| Crystal | Case | Theory | Remark | Result |
|---|---|---|---|---|
| monoclinic HfO2(010) between TiN(001) electrodes with 7.5 more O per nm² | O atom (bonded to 3 Hf at 2.03 to 2.08 Å; 0.2 Å from the defect's centre; 4.2 Å into the monoclinic HfO2(010) from the electrode's outer plane) at an O vacancy (4.1 Å into the monoclinic HfO2(010) from the electrode's outer plane) in a stack | PBEsol ΔSCF on r2SCAN geometries | atoms' shifts narrowly missed their lab check; one small model of the interface; includes a wider rearrangement of the stack; atoms move off their sites; the defect has rebonded away from its first site; a lower structure may be missing | change in the same atom's O 1s binding energy on introducing the defect 0.75 eV; initial-state contribution to the O 1s core-level shift relative to the same atom without the defect 0.02 eV; final-state component of the O 1s CLS vs. the same atom in the defect-free cell 0.73 eV |
| lone W adatom on 3% biaxially compressed Ta(110) | - | RPBE | not checked against measurements | lowest hopping diffusion barrier 0.705 eV |